Calculated properties

Compound & System & Functional & Remark & Result \\
\hline
(2×1)-reconstructed Si(100) surface with each dimer atom capped by a single F & etch step (*Si)2(*SiF)SiF + H2O(g) + H2O(g) → (*Si)2(*SiF)Si(OH) + HF(g) + H2O(g) (H2O replacing F, with a second H2O as the proton's relay), 1.18 nm² supercell & r²SCAN+rVV10 & this method missed its lab check on barriers; the saddle covers only part of the step & energy barrier from the adsorbed reactants to the transition state 0.38 eV; transition-state energy minus the sum of the isolated reactant energies -0.82 eV; transition-state energy relative to the adsorbed products 0.14 eV; effective activation energy E$_a$,eff (largest rise from any state to any subsequent state, desorption included) 1.48 eV \\
non-crystalline SiO$_2$ with 4.1 surface OH per nm² & reaction O-H* + (O)2SiH(NMe2)* → (O)3SiH* + HNMe2 (later ligand exchange; following O-H* + SiH(NMe2)3 → O-SiH(NMe2)2* + HNMe2 and then O-H* + O-SiH(NMe2)2* → (O)2SiH(NMe2)* + HNMe2; the grafted Si is bonded to two O of the surface), surface cell area 1.45 nm² & r²SCAN+rVV10 & this method missed its lab check on barriers; may be largely strain; one patch of a glass that a learned potential made & activation energy E$_a$ 0.62 eV; barrier for the back reaction of the adsorbed products 0.42 eV; E$_a$,overall incl. desorption (largest energy increase from any state to a later one) 1.78 eV \\
Si0.5Ge0.5(100)-(2×1), with one H on each dimer atom & reaction Si-H* + GeH4 → Si-GeH3* + H2, 1.22 nm² cell & optB88-vdW//r²SCAN+rVV10 & r2SCAN+rVV10 missed its lab check on barriers; one random arrangement of the alloy; other bonds change too & E$_a$ from the adsorbed state 2.12 eV; transition-state level, with the zero of energy at the separated reactants 1.85 eV \\
β-Si$_3$N$_4$(0001) with 6.0 OH/nm² and 6.0 NH/nm² & reaction O-H* + MoOF4 → O-MoOF3* + HF, 1.50 nm² surface unit cell & HSE06-D3(BJ)//r²SCAN+rVV10 & r2SCAN+rVV10 missed its lab check on barriers; from a constrained structure, not a true saddle; includes a surface proton's move; the slab has a lower form & E$_a$ from the adsorbed state 1.23 eV \\